{"compound": "GaN (wurtzite), Sr content 12.5% and Sn content 12.5% of cation sites", "system": "stress-free, one quasi-random Ga36Sr6Sn6N48 cell, single domain", "method": "LDA", "remark": "not checked against measurements; the gap is narrow, which makes responses unsure", "elastic constant C11 [GPa]": 263, "elastic constant C12 [GPa]": 119, "elastic constant C13 [GPa]": 99, "elastic constant C33 [GPa]": 282, "elastic constant C44 [GPa]": 68}
{"compound": "a-HfO2 (6.7 OH/nm²)", "system": "reaction [C4H9S]* + HfI4 → I* + [C4H9S]HfI3 at a full inhibitor layer of butanethiol (bound by BuSH + OH* → C4H9S* + H2O; 3.3 per nm²), 1.19 nm² cell", "method": "ωB97M-V//r²SCAN+rVV10", "remark": "not checked against measurements; from a constrained structure, not a true saddle; one patch of a glass that a learned potential made", "transition-state energy relative to the separated reactants [eV]": -0.86, "energy barrier with respect to the adsorbed state [eV]": 0.70}
{"compound": "isolated Ru atom adsorbed on Cu(100) covered by two pseudomorphic Co overlayers", "method": "transition-state theory on PBEsol", "remark": "not checked against measurements; the added element's arrangement is assumed", "Γ_hop per path in the easiest direction at 25 °C [s⁻¹]": 0.00061, "Γ_hop per path in the easiest direction at 100 °C [s⁻¹]": 0.88, "Γ_hop per path in the easiest direction at 250 °C [s⁻¹]": 3500, "Γ_hop per path in the easiest direction at 400 °C [s⁻¹]": 340000}
{"compound": "HCl adsorbed on Br-terminated Si(100)-(2×1) with one Br per dimer atom", "system": "coverage 0.85 per nm², intact", "method": "rev-vdW-DF2//r²SCAN+rVV10", "remark": "not checked against measurements", "adsorption energy, negative when adsorption is favourable [eV]": -0.16}
{"compound": "In-substituted wurtzite Ga0.75Sc0.25N (2.08% cation-site substitution)", "system": "stress-free, one quasi-random Ga35Sc12InN48 cell", "method": "PBEsol", "remark": "the same calculation in HSE06 missed its lab check", "computed band-gap energy (counting any defect levels) [eV]": 2.31}
{"compound": "Co(CO)3(NO) adsorbed on hydroxylated α-quartz SiO2(0001) with 9.7 geminal OH groups per nm²", "system": "coverage 0.70 per nm², intact", "method": "r²SCAN+rVV10", "closest-contact distance between adsorbate Co and surface O atoms not bonded to each other [Å]": 3.57}
{"compound": "pair of neutral Fe and Co atoms in vacuum", "system": "lowest electronic state found, spin-unrestricted", "method": "scalar-relativistic LDA", "remark": "unlike r2SCAN's", "net number of unpaired electrons at 1.3 Å": 1, "net number of unpaired electrons at 1.4 Å": 3, "net number of unpaired electrons at 2 Å": 5}
{"compound": "diamond-cubic Ge", "space_group": "Fd-3m", "system": "interstitial As, in the lowest form on its migration path", "method": "HSE06", "remark": "a rival form or path lies close; the same calculation in r2SCAN missed its lab check", "lowest principal value of the defect elastic dipole, q = +1, Fermi energy at the valence-band maximum (expansion positive) [eV]": 10.0, "middle of the three eigenvalues of the elastic dipole P, charge state q = +1, Fermi level pinned at the VBM, P > 0 for expansion [eV]": 10.8, "highest principal component of the elastic dipole tensor, P_max (charge state +1, Fermi level at the valence band maximum, positive for expansion of the host) [eV]": 20.2}
{"compound": "TiB2", "space_group": "P6/mmm", "system": "Ag migration by the interstitial mechanism", "method": "r2SCAN", "remark": "not checked against measurements", "migration energy in the (001) plane [eV]": 1.93, "migration energy for three-dimensional diffusion [eV]": 2.65, "energy of the true interstitial relative to the lowest-energy configuration, in which it occupies a host site [eV]": 1.49, "migration barrier for purely interstitial diffusion, without occupying a host lattice site [eV]": 0.45}
{"compound": "pair of neutral Te and Hf atoms in vacuum", "system": "lowest electronic state found, relative to the separate atoms", "method": "scalar-relativistic CCSD(T)", "remark": "not checked against measurements; lacks spin-orbit coupling, which matters here", "interatomic potential energy U(r) at r = 1.1 Å [eV]": 190.8, "interatomic potential energy U(r) at r = 1.2 Å [eV]": 126.2, "interatomic potential energy U(r) at r = 1.3 Å [eV]": 83.77, "interatomic potential energy U(r) at r = 1.4 Å [eV]": 56.05, "interatomic potential energy U(r) at r = 1.5 Å [eV]": 37.82, "interatomic potential energy U(r) at r = 1.6 Å [eV]": 24.73}
{"compound": "wurtzite Al0.67Sc0.33N with P on 8.33% of the anion sites", "system": "stress-free, one quasi-random Al32Sc16P4N44 cell, single domain", "method": "HSE06", "remark": "the same calculation in r2SCAN+rVV10 missed its lab check", "piezoelectric strain coefficient d33 [pm/V]": 11.9, "piezoelectric strain coefficient d31 [pm/V]": -4.5, "piezoelectric strain coefficient d15 [pm/V]": -2.4, "effective d33,f of a film clamped by its substrate, along c [pm/V]": 7.72}
{"compound": "gas-phase reaction MoF5 → MoF4 + F", "method": "rev-vdW-DF2//PBE0-D3(BJ)", "enthalpy change for the reaction at 298 K [kJ/mol]": 463.8}
{"compound": "Sn at the Σ5 (001) twist grain boundary in bcc Mo", "system": "one solute atom per 0.99 nm²", "method": "PBEsol", "remark": "only its sign in r2SCAN was checked against measurements", "Rice-Wang embrittlement energy per solute atom, signed negative for embrittlers and positive for cohesion enhancers, solute not redistributed after cleavage [eV]": -1.46}
{"compound": "(001)-oriented SrTiO3/BaZrO3 perovskite superlattice", "system": "3 and 1 cation planes in turn, stress-free, space group Pc", "method": "r²SCAN+rVV10", "remark": "not checked against measurements", "mean Sr–X distance (X = bonded atom) [Å]": 2.753, "smallest nearest-neighbor distance around Sr [Å]": 2.574, "Sr effective coordination number": 11.1, "largest strontium shift from the ideal position [Å]": 0.22, "mean Ba–X distance (X = bonded atom) [Å]": 2.812, "smallest nearest-neighbor distance around Ba [Å]": 2.681}
{"compound": "bare W(110)", "system": "reaction C7H5O* + H2 → benzaldehyde + H* at a full inhibitor layer of benzaldehyde (bound by benzaldehyde → C7H5O* + ½ H2; 2.0 per nm²), 1.48 nm² cell, gas at 10 Pa", "method": "transition-state theory on optB88-vdW//r²SCAN+rVV10", "remark": "r2SCAN+rVV10 missed its lab check on layers' densities and losses; a lower path may exist; the loss may only thin the layer; with estimated vibrations", "log10 of the net rate per site in s⁻¹ at 150 °C, ignoring competing reactions": -33.2, "log10 of the net rate per site in s⁻¹ at 250 °C, ignoring competing reactions": -23.2, "log10 of the net rate per site in s⁻¹ at 350 °C, ignoring competing reactions": -17.6, "log10 of the net rate per site in s⁻¹ at 450 °C, ignoring competing reactions": -14.0}
{"compound": "a-In–Ga–Zn–O with cation ratio In:Ga:Zn = 3:1:1", "system": "O atom (bonded to 4 In; 2.87 Å from the defect) at an O vacancy holding two H (charge +2; as one H on metal and a hydroxyl; the missing O was bonded to 3 In and 1 Ga; nearest metals Ga at 1.7 Å, In at 2.3 Å, In at 2.6 Å, In at 2.9 Å and In at 3.3 Å)", "method": "LAK on r²SCAN geometries", "remark": "such values missed their lab check; a learned potential made the glass", "C_Q(¹⁷O) [MHz]": 3.20}
{"compound": "free-standing (110) slab of polar orthorhombic (Pca21) ZrO2 with 8 cation layers", "system": "polar axis c, with 1 × (O replaced by 2 Cl) on each face per 37 Å² cell", "method": "one-shot HSE06 on r²SCAN+rVV10 orbitals and geometries", "remark": "not checked against measurements; the k-mesh can miss a band edge", "mean electron affinity χ of the two faces, referenced to the bulk conduction band minimum [eV]": 3.92}
{"compound": "amorphous Si3N4 with 4.3 NH2 and 4.3 NH per nm²", "system": "C atom (in C9H10O2Ru; bonded to O and Ru, and to N of the surface) of reacted RuCpEt(CO)2 (inserted into a surface Si-N bond), coverage 0.86 per nm²", "method": "PBEsol ΔSCF on r²SCAN+rVV10 geometries", "remark": "its lab check passed, but had no case like this; one small patch, and a learned potential made the glass; the surface is metastable, as it has a lower form; other products may be lower", "C 1s BE (vs. E_vac of the adsorbate-free surface, one-point calibration to experiment) [eV]": 290.43}
{"compound": "clean ruthenium (0001) surface", "system": "reaction HfCp(NMe2)3 → C11H22HfN3* + H* (by C-H scission; HfCp(NMe2)3 = (cyclopentadienyl)tris(dimethylamido)hafnium) at a full inhibitor layer of hexafluoroacetylacetone (enol) (bound by Hhfac → C5HO2F6* + ½ H2; 2.5 per nm²), less one molecule per cell,, 1.57 nm² cell, gas at 10 Pa", "method": "transition-state theory on rev-vdW-DF2//r²SCAN+rVV10", "remark": "not checked against measurements; a product has no bond to the surface, and might desorb; with estimated vibrations", "log10 of the back-reaction rate constant in s⁻¹ at 250 °C": 8.0}
{"compound": "Al(CH3)2 adsorbed on the N-precovered Al-terminated θ-CuAl2(001) surface (10.9 N atoms/nm²)", "system": "1.46 nm² cell", "method": "optB88-vdW//rev-vdW-DF2", "remark": "the same calculation in rev-vdW-DF2 missed its lab check on clean surfaces; the surface itself rearranges; may include a further rebuilding of the surface", "formation energy relative to Al(s), CH4(g) and H2(g) [eV]": 0.11, "E_ads − E_ads(clean surface), positive if weaker [eV]": -0.55}
{"compound": "gaseous SiF4", "system": "name: silicon tetrafluoride", "method": "binary-encounter-Bethe (BEB) theory on Hartree-Fock orbitals with an ωB97M-V threshold", "remark": "not checked against measurements; its ionization threshold is unsure", "total ionization cross section at an incident electron energy of 500 eV [Å²]": 3.72, "total ionization cross section at an incident electron energy of 1000 eV [Å²]": 2.39}
{"compound": "gas-phase ion-pair formation e⁻ + Ge(tBu)Cl3 → Ge(tBu)Cl2⁺ + Cl⁻ + e⁻", "method": "r²SCAN-D4//ωB97X-D3(BJ)", "remark": "not checked against measurements", "thermochemical threshold at 0 K [eV]": 7.74}
{"compound": "gas-phase dissociative ionization e⁻ + Mo(PhEt)(CO) → Mo(CO)⁺ + PhEt + 2 e⁻", "system": "PhEt: ethylbenzene", "method": "B2GP-PLYP-D3(BJ)//ωB97X-D3(BJ)", "remark": "not checked against measurements", "thermochemical threshold at 0 K [eV]": 9.61}
{"compound": "twinned bicrystal of MnP-type NiSi with nitrogen in the interstices of its (011) twin boundary", "system": "1.51 solute atoms per nm²", "method": "RPBE", "remark": "not checked against measurements", "minimum E_seg with respect to an equivalent bulk NiSi site (negative if bound) [eV]": -0.20}
{"compound": "a-HfO2/a-In2O3 interface with a nearby oxygen vacancy", "system": "6.5 Å into the amorphous In2O3 from interface 1, at a site bonded to 4 In", "method": "HSE06", "remark": "one site in one model; one charge is only metastable; the glass itself may hold the carrier; a lower structure may be missing; this method missed its lab check; includes rebonding", "mass-weighted displacement ΔQ between charge states +2 and 0 [amu^½ Å]": 13.8}
{"compound": "aqueous conversion of [WO(O2)3]²⁻ (roughly pentagonal bipyramidal, singlet, ligand bound by 6 O) to [WO(HO2)(O2)2(OH)]²⁻ (pentagonal bipyramidal, singlet, ligand bound by 5 O, protonated at O)", "system": "balanced by liquid water; ligand, in any protonation state: peroxide", "method": "LC-ωPBE-D3(BJ)/SMD//B3LYP-D4 with no outer waters", "remark": "not checked against measurements", "ΔG° at 25 °C [kJ/mol]": 15.8}
{"compound": "zinc-blende gallium arsenide", "system": "Sb_Ga center, charge +2, no free-carrier scattering, 1e20 defects/cm³", "method": "PBEsol (partly with r²SCAN force constants) + T-matrix and Boltzmann transport", "remark": "the same calculation in r2SCAN missed its lab check on dopants that give free carriers; the defect's scattering is probably a little low; the change in the bonds probably reaches beyond the atoms calculated; from a small supercell, whose images affect the defect strongly", "average phonon-defect scattering rate at 0.5 THz [ns⁻¹]": 0.015, "average phonon-defect scattering rate at 1 THz [ns⁻¹]": 0.33, "average phonon-defect scattering rate at 1.5 THz [ns⁻¹]": 3.2, "average phonon-defect scattering rate at 2 THz [ns⁻¹]": 35, "average phonon-defect scattering rate at 3 THz [ns⁻¹]": 20, "average phonon-defect scattering rate at 4 THz [ns⁻¹]": 13}
{"compound": "bare Ru(0001) versus amorphous SiO2 with 4.1 OH per nm²", "system": "initial uptake of tricarbonyl(trimethylenemethane)ruthenium after the inhibitor CF3COOH (100 Pa; a full layer wherever it stays), precursor at 10 Pa", "method": "transition-state theory on r²SCAN+rVV10 (no better than guessing on published processes)", "remark": "this method missed its lab check on sticking probabilities; first steps on ideal surfaces, not a film's selectivity; one patch of a glass that a learned potential made; the reference surface relaxed to a lower form; the slab has a lower form; this approach missed its lab check on selectivity", "log10 of the uptake selectivity for Ru(0001) over SiO2 (ratio of rates) at 150 °C": -30.2}
{"compound": "AlN (wurtzite), Mg content 16.7% and Ta content 8.33% of cation sites", "system": "(0001) film at -1% biaxial strain, one quasi-random Al36Mg8Ta4N48 cell, uniform polarization reversal through the layered hexagonal structure", "method": "r²SCAN+rVV10", "remark": "not checked against measurements", "activation barrier for ferroelectric switching [meV per formula unit]": 393.5, "energy difference between the reversed and initial states at fixed dopant positions [meV per formula unit]": 6.6, "half the switched polarization along c [μC/cm²]": 132.4}
{"compound": "amorphous Ga-Zn-O with Ga:Zn = 5:1", "system": "O atom (bonded to 3 Ga at 1.82 to 2.22 Å), defect-free, quenched sample 1", "method": "r2SCAN", "remark": "such values missed their lab check; a learned potential made the glass", "C_Q(¹⁷O) [MHz]": 5.28, "electric field gradient asymmetry parameter": 0.49}
{"compound": "AlHI2(ads) → AlHI(ads) + I(ads) on CoAl(110) with mixed Al/Co termination", "method": "RPBE//rev-vdW-DF2", "remark": "an adsorbate has partly split; the barrier may be too low, as DFT didn't follow the whole path", "activation energy from the adsorbed reactant [eV]": 0.18}
{"compound": "Ge–H bond scission by HF2⁻(aq) in the SiGe model cluster Ge(SiH3)F2–H", "system": "3 further explicit waters, etchant at 1 mol/L, associative path", "method": "ωB97M-V/SMD//B3LYP-D4", "remark": "this method missed its lab check; ωB97M-V's barriers for Ge and SiGe are far above those from measured etch rates", "free energy of activation ΔG_act (25 °C, max. rise from reactants or any prior minimum) [kJ/mol]": 103.8, "per-bond log10 TST rate (rate in s⁻¹) for 1 M etchant at T = 25 °C": -5.4, "log_10 of the second-order transition-state theory rate constant per bond in M⁻¹ s⁻¹ (25 °C, dilute limit)": -5.4}